First-principles data

Q: What does r²SCAN give for trigonal HgCu<sub>2</sub>Cs<sub>3</sub>F<sub>9</sub> (space group P-3m1)?
A: The density of states at the Fermi level with spin-orbit coupling is 0.14 per eV per atom.

Q: What does r2SCAN shifted to the HSE06 gap give for orthorhombic Eu<sub>3</sub>SbO<sub>7</sub> (space group Cmcm)?
A: The refractive index n (λ → ∞) is 2.02, the high-frequency dielectric constant ε<sub>∞</sub> is 4.07, the 589 nm refractive index is 2.10, the Δn (long-wavelength limit) is 0.054, the refractive-index anisotropy at 589 nm is 0.068 and the ν<sub>d</sub> is 13.

Q: What does HSE give for tetragonal ordered RbMg<sub>0.5</sub>Zn<sub>0.5</sub>F<sub>3</sub> (space group P4/mmm)?
A: The calculated energy band gap is 7.67 eV.

Task: estimate the r²SCAN result for orthorhombic YCeS<sub>3</sub> (space group Pnma).
Answer: μ_0M_s 0.10 T

Task: estimate the r²SCAN result for hexagonal Dy<sub>3</sub>Se<sub>4</sub>O<sub>12</sub>F (space group P6<sub>3</sub>mc).
Answer: shortest Se–O bond length 1.69 Å, shortest Dy–O bond length 2.32 Å and shortest Dy–F bond length 2.33 Å

Task: estimate the HSE result for orthorhombic Au<sub>2</sub>GeTe<sub>3</sub> (space group Imm2).
Answer: calculated E<sub>gap</sub> with SO coupling 0.00 eV

Q: What does r²SCAN give for LaPdGaGe2 (space group I-4m2)?
A: The 5d orbital population per La atom (occupied states) is 2.1, the occupied La 5d band centre relative to E<sub>F</sub> is -2.94 eV, the 4f orbital population per La atom (occupied states) is 0.2, the occupied La 4f band centre relative to E<sub>F</sub> is -1.85 eV, the 4d orbital population per Pd atom (occupied states) is 9.3 and the occupied Pd 4d band centre relative to E<sub>F</sub> is -3.67 eV.

Task: estimate the r²SCAN result for C14 Laves phase Mg<sub>2</sub>Dy.
Answer: Im ε<sub>inter</sub> at ħω = 3 eV 10 and Im ε<sub>inter</sub> at ħω = 5 eV 5.4

Q: What does r²SCAN give for Y2Ti2Ge2N (space group I4/mmm)?
A: The density of states at the Fermi energy is 0.54 per eV per atom.

Task: estimate the r²SCAN result for orthorhombic AlPdSr (space group Pnma).
Answer: real permittivity ε′ at 633 nm -4.9 and dielectric loss factor ε″ at 633 nm wavelength 14

Q: What does r2SCAN shifted to the HSE06 gap give for NaOsO3 (space group Pnma)?
A: The refractive index n (λ → ∞) is 3.28, the high-frequency dielectric constant ε<sub>∞</sub> is 10.8, the 589 nm refractive index is 5.49, the Δn (long-wavelength limit) is 0.041, the refractive-index anisotropy at 589 nm is 0.274 and the direct absorption edge (α = 1 μm⁻¹) is 1.98 eV.

Task: estimate the r²SCAN result for monoclinic Pt<sub>3</sub>NiW (space group C2/c).
Answer: 5d orbital population per W atom (occupied states) 4.8, occupied W 5d band centre relative to E<sub>F</sub> -3.60 eV, 3d orbital population per Ni atom (occupied states) 8.8, occupied Ni 3d band centre relative to E<sub>F</sub> -1.60 eV, 5d orbital population per Pt atom (occupied states) 8.9 and occupied Pt 5d band centre relative to E<sub>F</sub> -4.05 eV

Q: What does r²SCAN give for Na3SbS3 (space group P213)?
A: The linear pressure coefficient of E<sub>g</sub> is -22.6 meV/GPa, the calculated band gap volume deformation potential is 0.57 eV, the calculated volume deformation potential of the minimum direct band gap is 0.91 eV and the bulk modulus of elasticity is 25.1 GPa.

Q: What does r²SCAN give for orthorhombic Pt<sub>5</sub>SrSb<sub>2</sub> (space group Immm)?
A: The Sb quadrupolar coupling constant C<sub>Q</sub> (absolute value) is 236 MHz and the highest Sb NQR frequency is 70.7 MHz.

Q: What does r2SCAN+rVV10 give for triclinic C<sub>9</sub>H<sub>10</sub>N<sub>4</sub>O<sub>3</sub> (space group P-1)?
A: The 2p orbital population per N atom (occupied states) is 3.5 and the centre of gravity of the occupied N 2p states with respect to the top of the valence band is -3.79 eV.

Task: estimate the r²SCAN result for tetragonal Pt<sub>3</sub>SrAs (space group I4mm).
Answer: 5d orbital population per Pt atom (occupied states) 9.0, occupied Pt 5d band centre relative to E<sub>F</sub> -3.41 eV, 4s orbital population per As atom (occupied states) 1.6, occupied As 4s band centre relative to E<sub>F</sub> -12.48 eV, 4p orbital population per As atom (occupied states) 3.6 and occupied As 4p band centre relative to E<sub>F</sub> -5.15 eV